crystal, symmetry, system, theory, remark, bulk modulus [GPa]
KVN₂, Fd3̄m, -, LDA, -, 118
NaLiTlPO4, I-4, -, MACE-MPA-0 (machine-learned potential), -, 53
Ta2ZnC, R-3m, on the lattice of Mo2ZnC, PET-OMAD-S (machine-learned potential), -, 243
InSbS₂, P4/mmm, -, GAM, -, 44
BaSrSbI, R3m, -, rev-vdW-DF2, -, 24
ordered Sr₂.₅Ca₀.₅Hg₂, P4/mmm, -, PET-OMat-S (machine-learned potential), -, 22
IrNiCoCu, P3m1, -, SevenNet-l3i5 (machine-learned potential), -, 200
LiBa₂RuO₆, Fm3̄m, -, r²SCAN, -, 96
Ni2Te, P63/mmc, -, r²SCAN, -, 124
WRhPd6, P4/mmm, -, SevenNet-l3i5 (machine-learned potential), -, 197
NbVSe₄, Pm, on the lattice of NbMoSe4, rVV10, -, 45
SrEu₄Mg, P4/mmm, on the lattice of SrCa4Mg, r²SCAN, -, 16
ordered MgS₀.₂Se₀.₈, Immm, -, MACE-MPA-0 (machine-learned potential), -, 63
HfZr₄Ag, P4/mmm, -, PET-OMat-S (machine-learned potential), -, 92
HfV₂CrC₄, R3m, -, SevenNet-l3i5 (machine-learned potential), -, 302
TiMn₄Mo₅, P4/mmm, -, PBEsol, -, 226
YHfGe, I4/mmm, -, PET-MAD-S 1.6 (machine-learned potential), -, 79
TaMnPd6, P4/mmm, -, PBEsol, -, 207
B2 InLa, -, on the lattice of MgLa, PBEsol, -, 52
Sc₂ZrIn, P4/mmm, -, r²SCAN, -, 76
LiMnN, Pmn21, -, SevenNet-0 (machine-learned potential), doubtful: it relaxed to a cell whose proportions differ from the given one's by over 8%, 96
Sn2GePb, P-6m2, -, PET-OMAD-S (machine-learned potential), -, 40
FePt₂Ni₄, C2/m, -, PET-OMat-S (machine-learned potential), -, 187
YAg₂Ga₂, I4/mmm, on the lattice of YAg2Si2, PET-OMAD-S (machine-learned potential), -, 120